Simulation summary

1. PuULi₂N₄ (No. 119): r2SCAN conduction-band density-of-states effective mass 7.9 m₀, Nc at 300 K 5.5e+20 cm^-3, gap to the next-higher conduction band in the same spin channel 0.00 eV, energy separation to the opposite-spin conduction band minimum 0.32 eV, effective mass (holes) 2.0 m₀, valence band DOS mass 2.6 m₀